{"compound": "YPtBi", "space_group": "F-43m", "system": "+1.6% uniaxial strain along [001], other dimensions held", "method": "DFT-PBEsol", "lowest zone-centre optic mode frequency (negative when imaginary) [1/cm]": 110.5}
{"compound": "tetragonal Mg₃Li₂As₂Te", "space_group": "No. 123", "method": "PET-OMAD-S (machine-learned potential)", "lowest zone-centre optic mode frequency (negative when imaginary) [1/cm]": -99.17}
{"compound": "trigonal Zn₂NI", "space_group": "No. 156", "method": "PET-OMAD-S+D3(BJ) (machine-learned potential)", "lowest zone-centre optic mode frequency (negative when imaginary) [1/cm]": 74.52}
{"compound": "zinc-blende ZnS", "space_group": "No. 216", "system": "-3.6% biaxial strain in the (001) plane, other dimensions held", "method": "DFT-PBEsol", "lowest zone-centre optic mode frequency (negative when imaginary) [1/cm]": 311.7}
{"compound": "WSeTe", "system": "sheet, +2% biaxial strain in its plane", "method": "DFT-PBE", "lowest zone-centre optic mode frequency (negative when imaginary) [1/cm]": 134.7}
{"compound": "L10 CuNi", "method": "DFT-r2SCAN", "lowest zone-centre optic mode frequency (negative when imaginary) [1/cm]": 197.5}
{"compound": "InW3", "space_group": "Fm-3m", "method": "PET-MAD-S 1.6 (machine-learned potential)", "lowest zone-centre optic mode frequency (negative when imaginary) [1/cm]": 79.50}
{"compound": "2H-GaAs", "method": "LAK", "lowest zone-centre optic mode frequency (negative when imaginary) [1/cm]": 113.1}
{"compound": "tetragonal BiBeLi", "space_group": "No. 129", "method": "PET-OMat-S (machine-learned potential)", "lowest zone-centre optic mode frequency (negative when imaginary) [1/cm]": 22.61}
{"compound": "rhombohedral TiSiC₂", "space_group": "No. 160", "system": "+2% uniaxial strain along [0001]", "method": "PET-OMat-S (machine-learned potential)", "lowest zone-centre optic mode frequency (negative when imaginary) [1/cm]": 159.7}
{"compound": "BAl6PAs6", "space_group": "Imm2", "method": "PET-MAD-S 1.6 (machine-learned potential)", "lowest zone-centre optic mode frequency (negative when imaginary) [1/cm]": 60.04}
{"compound": "Cd3PAs", "space_group": "P-6m2", "method": "SevenNet-l3i5 (machine-learned potential)", "lowest zone-centre optic mode frequency (negative when imaginary) [1/cm]": -41.11}
{"compound": "SnCuO₂", "system": "two-dimensional structure", "method": "RPBE", "lowest zone-centre optic mode frequency (negative when imaginary) [1/cm]": 149.1}
{"compound": "1T-SnSe₂", "space_group": "No. 164", "system": "+1% biaxial strain in the (0001) plane", "method": "DFT (LDA)", "lowest zone-centre optic mode frequency (negative when imaginary) [1/cm]": 131.4}
{"compound": "KLiTaNbO6", "space_group": "R3", "method": "SevenNet-0 (machine-learned potential)", "lowest zone-centre optic mode frequency (negative when imaginary) [1/cm]": 38.08}
{"compound": "rhombohedral ordered PbS₀.₇₅Se₀.₂₅", "space_group": "No. 166", "method": "DFT-PBE", "lowest zone-centre optic mode frequency (negative when imaginary) [1/cm]": 30.70}
{"compound": "zircon-type YPO₄", "system": "+2.25% shear strain between [100] and [001]", "method": "DFT-PBEsol", "lowest zone-centre optic mode frequency (negative when imaginary) [1/cm]": 110.8}
{"compound": "PtCuAl", "space_group": "F-43m", "method": "DFT-PBE", "lowest zone-centre optic mode frequency (negative when imaginary) [1/cm]": 176.3}
{"compound": "orthorhombic ordered TiSi₀.₅Ge₀.₅", "space_group": "No. 47", "method": "DFT-PBEsol", "lowest zone-centre optic mode frequency (negative when imaginary) [1/cm]": 90.92}
{"compound": "orthorhombic ordered Mo₀.₅W₀.₅", "space_group": "No. 65", "method": "DFT-r2SCAN", "lowest zone-centre optic mode frequency (negative when imaginary) [1/cm]": 143.8}
{"compound": "IrO2", "space_group": "P42/mnm", "system": "+1.5% biaxial strain in the (110) plane, other dimensions held", "method": "DFT-PBE", "lowest zone-centre optic mode frequency (negative when imaginary) [1/cm]": 166.7}
{"compound": "GeSi5C6", "space_group": "P3m1", "system": "-1.5% biaxial strain in the (0001) plane", "method": "GFN1-xTB (tight binding)", "lowest zone-centre optic mode frequency (negative when imaginary) [1/cm]": 102.8}
{"compound": "orthorhombic SiSe₂", "system": "-1.5% biaxial strain in the (001) plane", "method": "r²SCAN+D3(BJ)", "lowest zone-centre optic mode frequency (negative when imaginary) [1/cm]": 57.74}
{"compound": "rhombohedral B₂NP", "space_group": "No. 160", "system": "-1% biaxial strain in the (0001) plane", "method": "DFT-PBE", "lowest zone-centre optic mode frequency (negative when imaginary) [1/cm]": 297.7}